DFT results

Task: estimate the DFT-r2SCAN result for cubic As4 Gd3 Lu1 in Pm-3m.
Answer: incompressibility 80 GPa

Q: What does r2SCAN+rVV10 give for monoclinic Rb₂Ti₂O₅ (rubidium dititanate) in C2/m?
A: The incompressibility is 70 GPa.

Q: What does DFT-r2SCAN give for ScIr3 in P4/mmm?
A: The incompressibility is 264 GPa.

Q: What does DFT-r2SCAN give for rhombohedral Ag1 B2 O6 Ta1 in R-3?
A: The incompressibility is 90 GPa.

Task: estimate the DFT-r2SCAN result for HfTaCo6Be2B2 in P6/mmm.
Answer: incompressibility 212 GPa

Q: What does DFT-r2SCAN give for EuPd2Cd2 in I4/mmm?
A: The incompressibility is 74 GPa.

Task: estimate the DFT-r2SCAN result for Y2MgCu2 in P4/mbm.
Answer: incompressibility 65 GPa

Q: What does DFT-PBE give for tetragonal Be1 N1 Ni1 Sc1 in P4/nmm?
A: The incompressibility is 156 GPa.